Calculated properties

Formula; Symmetry; Theory; Bulk elastic modulus [GPa]
Zr2MoRh; Fm-3m; PET-OMAD-S (machine-learned potential); 156
AlIrZn2; I-4m2; PET-OMat-S (machine-learned potential); 149
MgNiZn; Imma, no. 74; PET-OMat-S (machine-learned potential); 93
MnNi7; Fm-3m, no. 225; GGA-PBEsol; 218
CaCd2Ga2N4; Cm, no. 8; GGA-PBEsol; 121
TaW7; P4/mmm, no. 123; MACE-MPA-0 (machine-learned potential); 358
Y2Si3Al3; Pmmm, no. 47; HSE; 82
VFeO3; R3, no. 146; GGA-PBEsol; 177
InGe2Sb; I-42d; SevenNet-l3i5 (machine-learned potential); 46
Mg2CdTeSe2; P21, no. 4; GGA-PBEsol; 45
MgZn3Se4; P3m1, no. 156; PET-OMat-S (machine-learned potential); 52
TaNb2C3; P4/nmm, no. 129; PET-OMat-S (machine-learned potential); 295
LaYGeSe; R3m, no. 160; GGA-PBEsol; 68
Ba2H3Cl; P-3m1; GGA-PBEsol; 36
Sr2SnS3Se; Ama2, no. 40; GGA-PBEsol; 32
BaCuZn2; R-3m, no. 166; GGA-PBEsol; 48
CaYPd4Mg2; P-6m2, no. 187; MACE-MPA-0 (machine-learned potential); 60
CaYCuGa; F-43m, no. 216; HSEsol; 59
CaYSn2; P4/mmm, no. 123; HSEsol; 56
ZnIr2Te4; Fd-3m, no. 227; GGA-PBEsol; 81
TiNi2B2; I4/mmm, no. 139; SevenNet-l3i5 (machine-learned potential); 207
Ca2BiIO6; R3, no. 146; LC-ωPBE; 65
Gd4O4SeS; C2/m; GGA-PBEsol; 118
SrCaPt2Ge6; Amm2; GGA-PBEsol; 91